Relaxed structures from a DFT study of an O vacancy near the interface of HfO2 on GaN(0001)

They can include metastable forms and reference structures, such as a clean host or a free molecule. Learned potentials proposed many of the starting structures, and made any amorphous part.

A periodic cell (Ga150H8Hf72N150O145, charge +1, net moment 1 μB), relaxed in HSE06:
525
Lattice="11.037 11.47 0 -11.92 11.47 0 0.3635 -0.1144 23.3649" pbc="T T T"
N -2.509 2.605 0.147
N 2.579 3.98 0.116
N 4.885 6.384 0.131
N -1.225 7.865 0.104
N -10.497 10.246 0.118
N 1 10.243 0.112
N -5.201 11.886 0.096
N 6.279 11.891 0.085
N -2.962 14.059 0.08
N -6.132 14.841 0.073
N 5.331 14.875 0.12
N 2.114 15.467 0.121
N -0.934 16.187 0.149
N -1.681 19.337 0.114
N 0.591 1.633 0.216
N -0.488 4.708 0.189
N -6.623 6.401 0.189
N 1.839 7.014 0.186
N -4.495 8.633 0.226
N 6.985 8.63 0.22
N -7.34 9.34 0.218
N 4.159 9.34 0.213
N 0.138 13.065 0.18
N 1.365 18.496 0.229
N -3.469 5.635 0.293
N -2.143 10.921 0.322
N 9.332 10.934 0.317
N -3.915 17.101 0.282
N -8.256 12.452 0.363
N 3.233 12.452 0.393
Ga 4.38 4.564 0.721
Ga 0.553 8.419 0.718
Ga -2.667 9.07 0.713
Ga 0.085 19.908 0.741
Ga -3.113 20.555 0.712
Ga -3.925 3.787 0.812
Ga 1.264 5.244 0.833
Ga -1.637 6.099 0.836
Ga -5.65 10.075 0.846
Ga 5.831 10.075 0.847
Ga -8.694 10.602 0.769
Ga 2.803 10.595 0.781
Ga -3.433 12.306 0.793
Ga 8.044 12.318 0.802
Ga -1.182 14.377 0.823
Ga -4.366 15.252 0.78
Ga 3.926 16.053 0.757
Ga -2.091 17.565 0.826
Ga -0.733 2.915 0.878
Ga 3.558 7.612 0.915
Ga -6.529 13.094 0.872
Ga 4.961 13.109 0.877
Ga -9.662 13.68 0.926
Ga 1.803 13.668 0.914
Ga 0.798 16.715 0.859
Ga -4.852 6.86 0.962
Ga -11.812 11.418 0.962
Ga -0.333 11.391 0.977
Ga -5.288 18.325 0.957
Ga 3.1 19.094 0.953
N 4.446 4.578 2.722
N 0.512 8.395 2.716
N -2.598 9.138 2.72
N 3.993 16.049 2.748
N 0.059 19.871 2.727
N -3.045 20.613 2.719
N -0.802 3.009 2.834
N -3.906 3.819 2.779
N 1.358 5.317 2.788
N -1.7 6.103 2.792
N 3.578 7.625 2.836
N -5.662 9.98 2.799
N 5.819 9.981 2.801
N -8.757 10.675 2.76
N 2.728 10.668 2.767
N -3.45 12.233 2.754
N 8.023 12.236 2.765
N -6.542 13.015 2.803
N 4.94 13.017 2.811
N 1.826 13.732 2.842
N -1.244 14.473 2.79
N -4.344 15.284 2.752
N 0.908 16.785 2.798
N -2.146 17.571 2.781
N -4.817 6.858 2.865
N -0.373 11.417 2.875
N -9.646 13.736 2.854
N -5.257 18.328 2.857
N 3.125 19.102 2.862
N -0.821 22.895 2.871
Ga -2.58 2.537 3.428
Ga 2.702 4.066 3.418
Ga -0.395 4.808 3.434
Ga -3.457 5.593 3.439
Ga 4.888 6.336 3.435
Ga 1.795 7.108 3.409
Ga -1.258 7.898 3.384
Ga -4.351 8.672 3.407
Ga 7.127 8.672 3.41
Ga -7.429 9.435 3.415
Ga 4.056 9.422 3.416
Ga 0.979 10.142 3.428
Ga -10.507 10.153 3.425
Ga -2.167 10.912 3.406
Ga 9.309 10.917 3.409
Ga -5.209 11.747 3.424
Ga 6.268 11.746 3.436
Ga -8.309 12.453 3.412
Ga 3.172 12.451 3.41
Ga -3.02 14.006 3.408
Ga -6.123 14.809 3.393
Ga 5.353 14.809 3.408
Ga 2.252 15.529 3.426
Ga -0.85 16.27 3.425
Ga -3.903 17.058 3.428
Ga 4.444 17.81 3.443
Ga 1.34 18.582 3.415
Ga -1.711 19.369 3.382
Ga 0.506 1.749 3.475
Ga 0.059 13.217 3.463
N -6.115 14.789 5.349
N 0.497 1.766 5.414
N 2.707 4.073 5.374
N -0.39 4.824 5.396
N -3.466 5.598 5.39
N 4.909 6.36 5.38
N 1.81 7.117 5.372
N -1.263 7.89 5.356
N -4.347 8.659 5.365
N 7.127 8.655 5.369
N -7.434 9.419 5.364
N 4.045 9.41 5.371
N 0.953 10.162 5.382
N -2.152 10.932 5.361
N 9.321 10.933 5.367
N -5.216 11.719 5.366
N 6.258 11.715 5.38
N -8.317 12.466 5.361
N 3.162 12.462 5.362
N 0.053 13.233 5.401
N -3.023 14.004 5.37
N 8.453 14.002 5.391
N 5.362 14.784 5.362
N 2.26 15.536 5.378
N -0.839 16.29 5.382
N -3.912 17.068 5.379
N 4.466 17.83 5.387
N 1.361 18.588 5.37
N -1.713 19.362 5.352
N 0.509 21.637 5.38
Ga 2.277 2.275 5.98
Ga -0.823 3.046 6.04
Ga 4.475 4.579 5.993
Ga 1.375 5.337 6.015
Ga -1.701 6.113 6.018
Ga -4.797 6.88 5.998
Ga 6.677 6.877 6.005
Ga 3.579 7.633 6
Ga 0.491 8.386 6.018
Ga -2.585 9.157 6.012
Ga 8.887 9.157 6.018
Ga -5.671 9.932 5.99
Ga 5.806 9.927 6.004
Ga -8.76 10.685 5.995
Ga 2.72 10.678 5.998
Ga -0.385 11.438 5.993
Ga 11.09 11.441 5.995
Ga -3.455 12.215 6.004
Ga 8.019 12.214 6.021
Ga -6.547 12.991 5.962
Ga 4.929 12.988 5.976
Ga 1.831 13.736 5.978
Ga -1.264 14.513 6.029
Ga -4.346 15.282 5.993
Ga 7.131 15.282 6.004
Ga 4.032 16.045 5.992
Ga 0.925 16.807 6.003
Ga -2.148 17.584 6.007
Ga 3.132 19.111 5.983
Ga 0.042 19.86 6.011
N 2.278 2.279 7.923
N 4.484 4.582 7.936
N -5.678 9.929 7.938
N -8.763 10.689 7.941
N 2.713 10.68 7.948
N -0.383 11.456 7.947
N 11.09 11.458 7.947
N -6.538 12.981 7.901
N 4.936 12.977 7.921
N 1.831 13.736 7.921
N -4.334 15.282 7.947
N 4.041 16.047 7.936
N 3.126 19.117 7.938
N -0.818 3.053 8.019
N 1.372 5.338 7.984
N -1.71 6.111 7.984
N -4.799 6.889 7.959
N 6.672 6.883 7.969
N 3.573 7.633 7.963
N 0.482 8.387 7.978
N -2.581 9.166 7.969
N 8.886 9.165 7.977
N 5.798 9.921 7.955
N -3.45 12.206 7.958
N 8.019 12.206 7.978
N -1.253 14.519 8.001
N 7.137 15.282 7.959
N 0.926 16.811 7.963
N -2.152 17.585 7.968
N 0.035 19.86 7.967
Ga 2.723 4.055 8.542
Ga -8.303 12.484 8.526
Ga 3.17 12.474 8.533
Ga -6.113 14.758 8.523
Ga 5.364 14.755 8.54
Ga 2.267 15.521 8.513
Ga 4.455 17.85 8.542
Ga 0.497 21.657 8.548
Ga 0.533 1.755 8.582
Ga -0.394 4.854 8.64
Ga -3.482 5.606 8.587
Ga 4.902 6.365 8.589
Ga 1.814 7.125 8.605
Ga -1.286 7.89 8.644
Ga -4.349 8.683 8.601
Ga 7.123 8.67 8.626
Ga -7.435 9.42 8.579
Ga 4.04 9.412 8.592
Ga 0.937 10.183 8.563
Ga -2.126 10.937 8.624
Ga 9.35 10.936 8.631
Ga -5.229 11.707 8.561
Ga 6.242 11.696 8.586
Ga 0.084 13.222 8.585
Ga -3.031 13.986 8.576
Ga 8.439 13.989 8.594
Ga -0.84 16.323 8.62
Ga -3.92 17.078 8.584
Ga 1.372 18.599 8.584
Ga -1.731 19.361 8.639
N -8.276 12.493 10.449
N -6.103 14.746 10.448
N 2.288 15.506 10.447
N 0.571 1.763 10.549
N 2.756 4.045 10.48
N -7.436 9.427 10.542
N 0.932 10.191 10.503
N -5.215 11.707 10.504
N 6.245 11.69 10.537
N 3.187 12.481 10.463
N 5.364 14.75 10.481
N -3.94 17.076 10.539
N 4.426 17.863 10.49
N 0.502 21.664 10.479
N -3.518 5.611 10.55
N 4.873 6.368 10.557
N 1.789 7.115 10.589
N -1.297 7.888 10.606
N -4.356 8.713 10.552
N 7.112 8.687 10.58
N 4.025 9.417 10.552
N -2.1 10.947 10.587
N 9.376 10.947 10.595
N 0.118 13.232 10.565
N -3.029 13.971 10.554
N 8.428 13.978 10.578
N -0.84 16.329 10.619
N 1.356 18.589 10.559
N -1.737 19.361 10.599
N -0.395 4.863 10.657
Ga -4.374 15.274 11.044
Ga 4.043 16.049 11.006
Ga 2.367 2.274 11.126
Ga -0.8 3.022 11.054
Ga 4.521 4.54 11.098
Ga 1.451 5.278 11.121
Ga -4.839 6.941 11.072
Ga 6.661 6.904 11.132
Ga 0.465 8.443 11.126
Ga -8.769 10.729 11.051
Ga 2.701 10.717 11.076
Ga -3.472 12.156 11.143
Ga -6.525 12.985 11.14
Ga 1.912 13.743 11.1
Ga -1.245 14.506 11.062
Ga 7.094 15.283 11.094
Ga 0.99 16.756 11.093
Ga 0.031 19.916 11.1
Ga 3.551 7.657 11.189
Ga 5.769 9.946 11.247
Ga -5.69 9.98 11.211
Ga -0.344 11.446 11.245
Ga 11.147 11.445 11.223
Ga 7.998 12.15 11.155
Ga 4.935 12.977 11.156
Ga 3.115 19.134 11.168
Ga -1.791 6.139 11.308
Ga -2.601 9.177 11.326
Ga 8.876 9.171 11.329
Ga -2.214 17.602 11.303
O -8.917 11.001 12.841
O -0.855 2.706 12.88
O -5.195 7.024 12.906
H -2.639 9.263 12.879
H 8.825 9.274 12.887
O 2.518 10.989 12.87
O -6.542 12.807 12.941
O -1.302 14.245 12.915
O -4.4 15.185 12.921
O -7.135 15.708 12.927
O 4.189 15.957 12.858
O 1.455 16.673 12.91
O 2.507 2.394 13.021
O 2 5.234 12.951
O 6.415 6.897 12.98
O 0.627 8.581 13.01
O 4.855 12.831 12.963
O 2.05 13.861 13.032
O 7.072 15.246 13.01
O 0.221 20.048 12.963
O -2.223 6.265 13.099
O 3.366 7.84 13.08
O 5.654 9.941 13.115
O -5.753 10.057 13.092
O -11.527 11.489 13.084
O -0.103 11.512 13.118
O -3.568 12.093 13.068
O 7.87 12.093 13.078
O -2.555 17.691 13.101
O 2.95 19.297 13.061
Hf -5.229 5.258 13.932
Hf 1.498 6.993 13.912
Hf -3.1 13.967 13.863
Hf 8.391 13.955 13.87
Hf 1.102 18.467 13.874
Hf 0.673 1.83 13.991
Hf 0.205 13.332 14.023
Hf -6.339 8.321 14.127
Hf -7.962 12.279 14.142
Hf -5.504 16.578 14.097
Hf 5.132 8.021 14.152
Hf 3.497 12.204 14.191
Hf 2.747 15.535 14.207
Hf 3.312 4.267 14.283
Hf -10.181 10.148 14.307
Hf 1.247 10.143 14.345
O 4.696 6.04 14.615
Hf 6.927 11.018 14.571
Hf -4.509 11.138 14.618
O -0.065 5.974 14.803
O -0.414 17.439 14.828
O 4.477 17.912 14.886
Hf -2.101 6.08 15.016
O -4.57 9.028 14.987
O 6.814 8.969 14.964
Hf -2.435 17.594 15.044
O -1.967 3.987 15.052
O -8.278 10.402 15.111
O -9.961 12.218 15.123
O 1.445 12.184 15.12
O -2.873 15.512 15.066
O 1.484 3.317 15.2
O 3.123 10.367 15.166
O -1.009 1.648 15.285
O 1.045 14.775 15.28
O 2.088 17.232 15.322
O 2.418 5.832 15.436
O -1.421 13.235 15.367
O -7.928 13.989 15.438
O 1.035 19.733 15.421
O -4.082 5.718 15.502
O 1.493 8.195 15.509
O 5.196 11.783 15.511
O -6.303 11.87 15.535
O -4.142 13.157 15.468
O 7.33 13.282 15.501
O 3.578 13.917 15.509
O -4.454 17.716 15.558
O -0.573 21.623 15.718
O -0.15 10.049 15.793
O -5.866 15.537 15.773
O 8.522 10.69 15.854
O -2.873 10.77 15.886
O 4.34 8.341 16.117
O -7.039 8.512 16.133
O -1.86 7.845 16.202
O -2.247 19.349 16.208
Hf 0.739 4.837 16.322
Hf 0.364 16.444 16.459
Hf 7.857 8.789 16.645
Hf 3.359 18.183 16.608
Hf -3.568 8.978 16.71
Hf -1.095 11.599 16.698
Hf 10.266 11.569 16.656
Hf -5.872 13.691 16.682
Hf 5.438 13.523 16.795
Hf -2.235 3.014 16.856
Hf 3.072 7.084 16.949
Hf 4.252 10.338 16.857
Hf -7.239 10.448 16.883
Hf -2.485 14.555 16.911
O -1.945 16.6 16.922
Hf -9.369 13.627 17.018
Hf 2.079 13.685 17.114
Hf -0.32 20.032 17.088
O -2.253 5.181 17.162
Hf -0.048 8.473 17.184
O 6.254 10.096 17.16
O -5.196 10.175 17.179
O 4.624 16.802 17.186
O 4.668 5.793 17.299
O 2.391 4.279 17.385
O 6.876 14.814 17.437
O 2.106 15.841 17.41
Hf -5.201 16.887 17.433
O 0.8 1.276 17.477
O -0.385 14.939 17.548
O -0.326 3.703 17.571
O 0.392 6.422 17.551
O 3.199 11.976 17.646
O 0.482 12.54 17.6
O -4.341 14.854 17.567
Hf -4.38 5.401 17.673
O -8.404 11.963 17.744
O 0.053 18.008 17.684
O 6.934 7.45 17.891
O -4.358 7.453 17.871
O 1.95 8.728 17.898
O 1.411 20.528 17.927
O 9.329 12.863 18.005
O -2.04 12.843 18.054
O -7.491 14.274 18.096
O -1.313 21.596 18.125
O -0.866 10.109 18.186
O 4.01 14.256 18.168
O -5.838 12.338 18.31
O 5.677 12.293 18.322
O 2.995 18.216 18.642
O 8.199 9.514 18.675
O -3.285 9.604 18.747
Hf 3.824 4.707 18.822
O 4.393 9.721 18.809
O -7.051 9.782 18.827
Hf -1.182 5.528 18.889
Hf 3.477 16.194 18.906
Hf -1.559 17.114 18.879
O -3.545 17.206 18.868
O 3.061 6.662 19.009
Hf 0.018 2.228 19.172
O -1.221 7.597 19.176
Hf 6.377 10.464 19.184
Hf -5.111 10.555 19.215
Hf -0.354 13.683 19.197
O -6.052 16.284 19.235
O 2.069 2.724 19.337
O -3.155 5.726 19.325
O 1.778 14.011 19.303
O -1.741 19.095 19.264
O 5.5 16.309 19.352
Hf -8.617 8.724 19.553
Hf -7.541 12.64 19.614
O -1.809 15.147 19.577
O -1.435 3.64 19.692
Hf 2.825 8.821 19.713
Hf 3.859 12.579 19.658
Hf -3.965 19.04 19.717
Hf -3.547 7.645 19.819
Hf 9.673 10.402 19.917
Hf -1.807 10.469 19.979
O -0.032 0.501 20.238
O 2.377 10.667 20.323
O 6.43 8.851 20.433
O 7.922 11.568 20.397
O -0.519 12.032 20.382
O -5.075 8.897 20.467
O -9.044 10.431 20.492
O -3.546 11.638 20.463
O 1.297 16.47 20.489
O -6.187 11.535 20.741
O 5.269 11.458 20.71
O 5.132 13.908 20.711
O -6.336 13.964 20.679
O 1.443 5.034 20.819
O 0.926 19.122 20.788
O 1.37 7.779 20.873
O 3.972 4.676 20.966
O -1.266 5.819 21.131
O -7.475 7.707 21.08
O 4.003 7.846 21.119
O -2.421 8.781 21.099
Hf -5.748 15.881 21.145
O 3.625 16.121 21.065
O -1.724 17.276 21.104
O -2.903 20.232 21.098
O -0.227 9.803 21.157
O -8.953 12.857 21.249
O -0.173 14.377 21.25
Hf 5.775 15.853 21.242
O -5.002 17.898 21.211
O -0.687 21.247 21.151
O 0.169 2.775 21.301
O -4.597 6.476 21.326
Hf -0.623 7.774 21.305
O 7.514 14.766 21.325
O -3.962 14.858 21.263
Hf -1.09 19.27 21.322
O 2.555 12.89 21.36
Hf 2.095 3.248 21.465
Hf 2.682 6.359 21.528
Hf -10.396 11.269 21.545
Hf 6.666 12.735 21.471
Hf -4.803 12.812 21.519
Hf 1.778 14.757 21.451
Hf 1.041 11.337 21.607
Hf -1.913 15.337 21.644
Hf 2.232 17.839 21.61
Hf -1.471 3.86 21.725
Hf -5.742 7.999 22.103
Hf 5.784 7.989 22.079
H -3.214 5.766 22.671
H -1.697 10.825 22.676
H 9.765 10.84 22.67
H -7.949 12.434 22.71
H 3.546 12.434 22.741
H -3.663 17.213 22.656
